V₅IrGa₂ in No. 139 was studied in DFT-r2SCAN, where its formation energy equals -0.25 eV per atom.